We ran PBEsol ΔSCF on HSE06 geometries on an O atom (bonded to 3 Si at 1.74 to 1.81 Å; 4.7 Å from the defect's centre; 5.6 Å into the amorphous SiO2 from the interface at the C face (000-1) of 4H-SiC) at an O vacancy (charge +2; 2.5 Å into the amorphous SiO2 from the interface at the C face (000-1) of 4H-SiC) in a stack of SiO2 on the polar faces of 4H-SiC (remark: atoms' shifts narrowly missed their lab check; one small model of the interface; atoms move off their sites; not converged with the cell's size) and found that its core-level O 1s binding-energy shift (relative to the mean line inside the amorphous SiO2 without the defect) is 2.79 eV and its initial-state part of the O 1s shift (relative to the mean line inside the amorphous SiO2 without the defect) is 3.17 eV.
We ran r2SCAN ΔSCF on r2SCAN+rVV10 geometries on a Hf atom (in C8H25HfN4; bonded to 4 N, and to 2 O of the surface) of reacted Hf(NMe2)4 (split into C6H18HfN3 (on O) and C2H7N (with H from the slab, with no bond to the surface)) on AlN(10-10) with one OH on each surface Al atom and one H on each surface N atom (1.08 nm⁻² coverage) (remark: its lab check passed, but had no case like this; the surface is metastable, as it has a lower form; its calibration, in a metal, may not carry over; other products may be lower; less sure for a transition metal in a compound) and found that its core-level Hf 4f7/2 binding energy (from the vacuum level of the adsorbate-free surface, calibrated to one measured line) is 19.62 eV.
When WOF4 on the Si-precovered (14.5 atoms nm⁻²), Si-terminated tetragonal WSi2(112) surface (A = 1.24 nm²) is calculated with rev-vdW-DF2 (remark: an adsorbed state may be short-lived; the search may have missed a lower arrangement of the layer), the net Bader charge on the adsorbate is -0.24 e, the work function change on adsorption is 0.65 eV and the highest harmonic wavenumber of the adsorbate is 1000 cm-1.
We ran r2SCAN-D4/SMD//B3LYP-D4 on the oxidative attack of aqueous H2O2 on the Si–C bond of the Si(OSiH3)2(OH)-CH3 cluster used to model a low-κ organosilicate (3 more waters included explicitly, 1 mol dm⁻³ etchant, oxidation proceeds stepwise) (remark: this method missed its lab check) and found that its Gibbs energy barrier at 25 °C (largest rise from the reactants or any minimum reached first) is 123.7 kJ/mol and its log10 of the Eyring rate per bond in s⁻¹ (25 °C, 1 mol/L of etchant) is -8.9.
We ran r²SCAN on an O atom (neighbours Ga at 1.88 Å (which has 4 O), Zn at 2.00 Å (4 O), Zn at 2.06 Å (4 O), In at 2.37 Å (7 O)) in amorphous 1:2:1 indium-gallium-zinc oxide (pristine, quenched model 5) (remark: not checked against measurements; a learned potential made the glass) and found that its initial-state O 1s binding-energy shift (relative to its element's mean in the defect-free film) is -0.11 eV.
We ran ωB97M-V/SMD//B3LYP-D4 on H3PO4-mediated In–O bond scission in [In(OH)3–OSi(OH)3]⁻ (In silicate cluster model) in water (pathway with the entering group first bound to the metal, at 1 M etchant with 3 more explicit waters) (remark: this method missed its lab check; includes the metal's uptake of water; the metal may hold too few waters; forms with a further bridge, which can be much lower, were left out) and found that its electronic energy of the first transition state relative to the separated reactants (In-O forms and In-O breaks) is -127.3 kJ/mol, its electronic energy of the second transition state relative to the separated reactants (H transfer) is -145.2 kJ/mol and its electronic energy of the product complex relative to the separated reactants is -154.9 kJ/mol.
When an O atom (bonded to 1 In and 2 Ga; 3.60 Å from the defect) at an O vacancy with one H 3.4 Å away (charge -1; as H on metal; the missing O was bonded to 3 In and 1 Zn; the metals nearest to the vacant site are Ga at 1.6 Å, In at 1.7 Å, In at 2.4 Å, Zn at 3.0 Å and In at 3.6 Å) in amorphous 2:1:1 indium-gallium-zinc oxide is calculated with LAK on r2SCAN geometries (remark: such values missed their lab check; a learned potential made the glass; metals trap two of the electrons, and in HSE06 such forms are almost never as stable as charge +1), the quadrupole coupling C_Q of ¹⁷O is 5.60 MHz.
We ran r2SCAN+rVV10 on a freestanding (101)-oriented tetragonal HfO2 (P42/nmc) thin film with a thickness of 6 cation layers (hkl with respect to a = 3.6 Å, b = 3.6 Å, c = 5.2 Å, both faces with 2 adsorbed H2O, 2 Y on Hf sites and 1 O vacancy per 45 Å² supercell, dopants at the film centre) (remark: not checked against measurements; the doped film is only metastable; sensitive to the arrangement of H; the k-mesh can miss a band edge) and found that its ionisation energy (face with the higher vacuum level before doping) is 6.94 eV, its ionisation energy (face with the lower vacuum level before doping) is 5.97 eV, its electron affinity (face with the higher vacuum level before doping) is 3.07 eV, its electron affinity (face with the lower vacuum level before doping) is 2.10 eV and its calculated band gap (counting any surface states) is 3.87 eV.
We ran r2SCAN ΔSCF on r2SCAN+rVV10 geometries on a surface Cu atom (bonded to 9 Cu, and to Cl of the adsorbate; level with the adsorbate-free surface's top heavy atom; one of 3 alike) beside reacted WO2Cl2 (split into ClO2W (on Cu) and Cl (on Cu)) on pristine copper (111) substrate (1.14 nm⁻² coverage) (remark: its lab check passed, but had no case like this; other products may be lower) and found that its core-level Cu 2p3/2 binding energy (from the Fermi level, calibrated to one measured line) is 932.60 eV, its core-level Cu 2p3/2 binding-energy shift (relative to the substrate's own line) is -0.20 eV, its initial-state part of the Cu 2p3/2 shift (relative to the substrate's own line) is -0.32 eV and its final-state (screening) part of the Cu 2p3/2 shift (relative to the substrate's own line) is 0.12 eV.
We ran DD-PBE0 on r2SCAN geometries on interstitial Zn in amorphous La2Si2O7 (in charge state +2, EF = (E_VBM + E_CBM)/2, averaged over the most favourable site per cell) (remark: not checked against measurements; a learned potential made the glass) and found that its solution energy (against a free Zn atom) is -2.25 eV.
When an O atom (neighbours Ga at 1.91 Å (which has 5 O), In at 2.12 Å (6 O), In at 2.22 Å (6 O), In at 2.45 Å (6 O)) in amorphous 3:2:1 indium-gallium-zinc oxide (quenched structure 7, no defects, broadening of 1 eV, energy axis shifted so the ZnO peak matches experiment) is calculated with r2SCAN with a full core hole (remark: such values missed their lab check; a learned potential made the glass), the onset of the O K-edge absorption (where the cross-section reaches 0.25 Mb) is 531.56 eV, the centroid of the O K-edge absorption (over 528 to 548 eV) is 538.76 eV, the peak energy of the O K-edge absorption (1st of 3 peaks) is 533.1 eV, the peak energy of the O K-edge absorption (2nd of 3 peaks) is 535.6 eV and the peak energy of the O K-edge absorption (3rd of 3 peaks) is 538.0 eV.
We ran rev-vdW-DF2 on an ordered monolayer of the thiol C8H18S (R-SH → RS* + ½ H2, R = octyl) on pristine (0001) facet of Re (areal density 5.08 nm⁻², 1-molecule supercell) (remark: this kind of calculation missed its lab check; such changes were mostly too negative) and found that its change in work function on coating is -1.74 eV.
We ran LAK ΔSCF on r2SCAN geometries on an O atom (neighbours Zn at 2.05 Å (which has 4 O), In at 2.08 Å (5 O), In at 2.13 Å (5 O), Zn at 2.21 Å (4 O); 2.48 Å from the defect) at an O vacancy (charge +2; the missing O was bonded to 2 In and 1 Zn; nearest metals Zn at 2.2 Å, In at 2.3 Å, In at 2.4 Å, Zn at 2.7 Å and In at 3.0 Å) in amorphous In-Ga-Zn oxide (In:Ga:Zn = 3:1:2) (remark: not checked against measurements; a learned potential made the glass; includes a lasting rearrangement of the glass; without the cell's charged background, about 0.2 eV higher per unit of positive charge) and found that its core-level O 1s binding-energy shift (relative to its element's mean in the defect-free film) is 0.12 eV.
We ran HSE on Y on Ge's site next to interstitial H in α-quartz GeO2 (space group P3121) (charge +1, spin 1/2, about C1 symmetry, nucleus: Ge with 4 O at 1.72 to 1.79 Å, 1.79 Å from the atom with the most spin) (remark: a lower, rearranged state exists) and found that its quadrupole coupling eQVzz/h of ⁷³Ge is 16.9 MHz, its field-gradient asymmetry η is 0.87, its net spin on the atom (in its Voronoi cell) is -0.007 electrons, its net s spin on the atom (in its PAW sphere) is -0.008 electrons, its net p spin on the atom (in its PAW sphere) is -0.014 electrons and its net d spin on the atom (in its PAW sphere) is 0.007 electrons.
When the dissociation of adsorbed SiCl3CH2CHCH2 into adsorbed CH2CHCH2 and SiCl3 on Ni/Si-terminated NiSi(010) (lattice parameters b < a < c) is calculated with harmonic transition-state theory on rev-vdW-DF2 (remark: this method missed its lab check on barriers; DFT didn't follow the whole path), the log10 of the forward rate constant in s⁻¹ (200 °C) is 3.0, the log10 of the forward rate constant in s⁻¹ (300 °C) is 4.6, the log10 of the forward rate constant in s⁻¹ (400 °C) is 5.7, the log10 of the backward rate constant in s⁻¹ (300 °C, per site at unit coverages) is 2.2 and the log10 of the reaction probability per collision from the gas (300 °C) is 0.0.
When inward diffusion of H at the Mo/Si-terminated tetragonal MoSi2(110) surface (1.9 H atoms/nm², from its most stable site up to 2.15 Å deep to that 2.15 to 4.3 Å deep) is calculated with rev-vdW-DF2 (remark: not checked against measurements), the overall barrier (without zero-point energy) is 0.58 eV, the zero-point correction to the barrier is 0 eV and the rate prefactor (300 °C) is 8.7e+12 s⁻¹.
When a free-standing ZrO2 slab (parent phase: polar orthorhombic Pca21, orientation: (010), cation layers: 6) (polar along c, each face carrying 2 HF per 27 Å² surface cell) is calculated with r2SCAN+rVV10 (remark: not checked against measurements), the surface stress along the cell's 5.08 Å edge (positive if tensile) is -0.81 N/m, the surface stress perpendicular to the cell's 5.08 Å edge (positive if tensile) is -0.13 N/m and the magnitude of the shear surface stress along the cell's 5.08 Å edge is 0.00 N/m.
When a Rh atom occupying a Nb lattice site in zeta-diniobium pentoxide is calculated with HSE (remark: less sure for a partly filled d or f shell; a charge may not be stable; the host's gap is unsure), the transition level above valence band (0/-1) is 1.81 eV, the transition level below conduction band (0/-1) is 2.28 eV, the transition level above valence band (-1/-2) is 1.85 eV and the transition level below conduction band (-1/-2) is 2.23 eV.
When the reaction Sn-O + NH3 → Sn-NH2 + H-O of one molecule with one Sn-O bond in amorphous SnO2 (at one 2.04 Å bond picked for a low product, with the attacked Sn bonded to 6 O, and the leaving O to 2 Sn at an angle of 141° to the bond) is calculated with r2SCAN on r2SCAN+rVV10 geometries (remark: not checked against measurements; a learned potential made the glass; other bonds change too; the search is unsure in glasses with a metal), the energy of the molecule beside the bond before it reacts (relative to the free gas and the empty glass) is 0.54 eV.
We ran r²SCAN on Mg on Hf's site next to a vacancy of O in monoclinic HfO2 (space group P21/c) (on the O site with 3 Hf neighbours at a mean 2.08 Å, net spin 1 μB at charge -1 and 0 μB at charge -2, in a metastable form at charge -2) (remark: this method missed its lab check) and found that its transition level above valence band (-1/-2) is 4.33 eV and its transition level below conduction band (-1/-2) is 0.25 eV.
We ran PBEsol on HSE06 geometries on the Mn interstitial in zincblende SiGe (an ordered alloy, charge 0, spin 3/2, about C3v symmetry, nucleus: Si with 4 Ge at 2.39 to 2.48 Å and 1 Mn at 2.45 Å, 2.45 Å from the atom with the most spin, mean of 3 alike) (remark: the ground state is unsure) and found that its net spin on the atom (in its Voronoi cell) is 0.041 electrons.
When Ru impurity at the Σ9 (114)[1-10] symmetric tilt grain boundary in face-centered cubic Rh (1.23 nm² per solute atom) is calculated with GGA-PBEsol (remark: only its sign in r2SCAN was checked against measurements; the fracture surfaces are metastable), the Rice-Wang change in the work of separation per solute atom (negative if embrittling) (solute at its most stable site on either fracture surface) is -0.05 eV.
We ran G0W0 from r2SCAN + r2SCAN relaxation energies on a Cr atom occupying a B lattice site in Al7BN8 (space group Cm) (ordered phase of the alloy) (remark: less sure for a partly filled d or f shell; a charge may not be stable; an unsure finite-size correction; the host's gap may be too narrow; not converged with the cell's size; not checked against measurements) and found that its transition level above valence band (+3/+2) is 0.24 eV.
When the ligand-exchange reaction MoCl5 + Al(N(CH3)2)3 → Mo(N(CH3)2)Cl4 + Al(N(CH3)2)2Cl in the gas phase is calculated with ωB97X-D3(BJ), the transition-state entropy at 298 K and 1 bar (relative to the separated reactants, doublet path, step 2 of 2) is -220.2 J/(mol K) and the zero-point contribution to the transition-state enthalpy (relative to the separated reactants, doublet path, step 2 of 2) is 8.9 kJ/mol.